We ran r2SCAN on Ba2MgS2Br2 (I4/mmm) and found that its lowest optical phonon at the zone centre (negative if imaginary) is 53.37 cm⁻¹, its mean lattice thermal conductivity at 300 K is 1.244 W/(m K), its lattice thermal conductivity across the c axis at 300 K is 1.532 W/(m K), its lattice thermal conductivity along the c axis at 300 K is 0.669 W/(m K) and its mean lattice thermal conductivity at 300 K with a single isotope of each element is 1.257 W/(m K).
When CaAl$_2$C$_2$ (P$\bar{3}$m1) is calculated with PBEsol, the lowest optical phonon at the zone centre (negative if imaginary) is 201.3 cm⁻¹, the mean electronic relative permittivity is 9.104 and the long-wavelength refractive index (mean over directions) is 3.017.
We ran GAM on LaYO2 (R-3m) and found that its lowest optical phonon at the zone centre (negative if imaginary) is 91.06 cm⁻¹.
We ran MACE-MPA-0 (machine-learned potential) on FePt$_2$Ni (P4/mmm) (-1.5% uniaxial strain along [001]) and found that its lowest optical phonon at the zone centre (negative if imaginary) is 108.8 cm⁻¹.
We ran PBEsol on VCoGe (P6$_3$/mmc) (-1.6% biaxial strain in the (0001) plane) and found that its lowest optical phonon at the zone centre (negative if imaginary) is -35.38 cm⁻¹.
When wurtzite BeTe (at 4 GPa) is calculated with PBEsol, the lowest optical phonon at the zone centre (negative if imaginary) is 63.05 cm⁻¹, the mean lattice thermal conductivity at 300 K is 77.48 W/(m K), the lattice thermal conductivity across the c axis at 300 K is 79.06 W/(m K), the lattice thermal conductivity along the c axis at 300 K is 74.33 W/(m K) and the mean lattice thermal conductivity at 300 K with a single isotope of each element is 130.2 W/(m K).
When YScAl$_2$N$_4$ (C2/m) (+2.4% biaxial strain in the (010) plane) is calculated with PBEsol, the lowest optical phonon at the zone centre (negative if imaginary) is 161.7 cm⁻¹, the mean electronic relative permittivity is 8.206 and the long-wavelength refractive index (mean over directions) is 2.865.
When SnSi3 (R-3m) (-3% biaxial strain in the (0001) plane) is calculated with CHGNet 0.3.0 (machine-learned potential), the lowest optical phonon at the zone centre (negative if imaginary) is 29.38 cm⁻¹.
When SiO$_2$ (R32) (at 5 GPa) is calculated with PBEsol, the lowest optical phonon at the zone centre (negative if imaginary) is -81.51 cm⁻¹.
We ran HISS on LiY$_2$AuO$_2$Te$_2$ (P$\bar{4}$m2) (+1.6% uniaxial strain along [100]) and found that its lowest optical phonon at the zone centre (negative if imaginary) is 32.40 cm⁻¹.
We ran HSE06 on RuSn (P6$_3$/mmc) and found that its lowest optical phonon at the zone centre (negative if imaginary) is 123.6 cm⁻¹.
When Sc$_2$Co (I4/mcm) (on the lattice of Nb2Co) is calculated with r2SCAN, the lowest optical phonon at the zone centre (negative if imaginary) is 44.10 cm⁻¹.